Computed values

formula & space group & case & theory & formation energy per atom [eV atom⁻¹] \\
\hline
Ba$_{4}$Lu$_{2}$O$_{4}$(O$_{2}$)$_{3}$ & P-1 & - & DFT-HSE06 & -2.5 \\
Sb$_{2}$B$_{4}$O$_{8}$(C$_{2}$O$_{4}$) & P2$_{1}$/c & - & r2SCAN+rVV10 & -1.9 \\
ordered In$_{0.25}$Ga$_{0.75}$Sb & P-43m & - & r2SCAN+rVV10 & 0.0 \\
La$_{3}$CuO$_{5}$ & P3m1 & - & DFT-r2SCAN & -3.1 \\
Sr$_{3}$NiO$_{4}$ & Immm & - & r2SCAN+U & -2.5 \\
ordered KHf$_{0.5}$Ti$_{0.5}$Te$_{2}$ & P2/m & non-spin-polarized & DFT-r2SCAN & -1.0 \\
La$_{2}$MgCo$_{4}$ & Cmmm & - & DFT-r2SCAN & 0.2 \\
Co$_{5}$AsO$_{8}$ & C2/m & - & r2SCAN+U & -1.3 \\
La$_{2}$Ga$_{2}$AlN$_{5}$ & Pnma & non-spin-polarized & DFT-r2SCAN & -1.1 \\
Cu$_{2}$RuO$_{5}$ & C2/c & - & DFT-r2SCAN & -0.8 \\
MoNi$_{2}$ZnP$_{3}$ & R3m & - & r2SCAN+rVV10 & -0.4 \\
Ti2SeS2 & C2/m & - & HSE06+D3 & -1.6 \\